DFT results

When KSnSb in P63mc is calculated with HSE06 + spin-orbit coupling, the thermoelectric power of the undoped crystal parallel to the a axis at room temperature is -766 μV/K, the thermoelectric power of the undoped crystal parallel to the a axis at 600 K is -507 μV/K, the thermoelectric power of the undoped crystal parallel to the a axis at 900 K is -399 μV/K, the Seebeck coefficient Sc of the undoped material at room temperature is 669 μV/K, the Seebeck coefficient Sc of the undoped material at 600 K is 334 μV/K and the Seebeck coefficient Sc of the undoped material at 900 K is 226 μV/K.

We ran r2SCAN meta-GGA on tetragonal Ge3 La1 Os1 in I4mm and found that its electrical resistivity along the a axis at room temperature is 42 μΩ-cm and its ρc(300 K) is 23 μΩ-cm.

When MgZnTe2 in I-42d (at 300 K) is calculated with r2SCAN+rVV10, the lattice contribution to the thermal conductivity parallel to a is 12 W/m-K, the κph ∥ b is 12 W/m-K and the lattice thermal conductivity along [001] is 12 W/m-K.

We ran r2SCAN + spin-orbit coupling on p-type conduction in tetragonal Cs1 H1 S1 in I4/m and found that its S at carrier concentration 1e+18 cm⁻³ and T = 900 K is 830 μV/K, its S at carrier concentration 1e+19 cm⁻³ and T = 900 K is 632 μV/K, its S at carrier concentration 1e+20 cm⁻³ and T = 900 K is 435 μV/K and its S at carrier concentration 1e+21 cm⁻³ and T = 900 K is 246 μV/K.